{"compound": "NHNH* → NHN* + H* on Mo(111)", "method": "harmonic transition-state theory on RPBE//rev-vdW-DF2", "lg(k_fwd/s⁻¹) at 200 °C": 5.5, "lg(k_fwd/s⁻¹) at 300 °C": 6.8, "lg(k_fwd/s⁻¹) at 400 °C": 7.8, "log₁₀(k_−1/s⁻¹), reverse step, per site with θ = 1 for each reacting adsorbate, T = 300 °C": 3.4, "log10 of the fraction of gas-phase collisions with the surface that lead to reaction at 300 °C": 0.0}
{"compound": "(0001)-oriented crystalline SiO2 (α-quartz) with 9.7 geminal surface hydroxyls per nm²", "system": "C atom (in C12H33HfN4; bonded to 2 H, N and C; C-N 1.48 Å, C-C 1.51 Å) of reacted Hf(NEtMe)4 (turned into C12H33HfN4 (with H from the slab, on O)), surface coverage 0.70 nm⁻²", "method": "r²SCAN ΔSCF on r²SCAN+rVV10 geometries", "remark": "its lab check passed, but had no case like this; other products may be lower", "C 1s binding energy (referenced to the vacuum level of the adsorbate-free surface, calibrated to one measured line) [eV]": 291.55}
{"compound": "reactant complex of the gas-phase protolysis Rh(acac)(cod) + N2H4 → Rh(NH2NH)(cod) + Hacac", "system": "singlet; Hacac: acetylacetone (enol), acac: acetylacetonate, cod: 1,5-cyclooctadiene", "method": "ωB97X-D3(BJ)", "H-O internuclear distance for the bond formed in going from reactants to products [Å]": 2.33, "MBO(H–O) for the bond formed during the reaction": 0.00}
{"compound": "substitutional N at a top-layer Al site of the Al-terminated Al3Ta(110) surface", "system": "N moves off-site on relaxation", "method": "rev-vdW-DF2", "remark": "this method missed its lab check on pure metals", "N-on-Al defect formation energy E_f (chemical potentials: gas-phase NH3 − 3/2 H2 for N, elemental solid for Al) [eV]": 1.66, "impurity segregation energy, E(this site) − E(same site type 5.3 Å deep) [eV]": -0.56}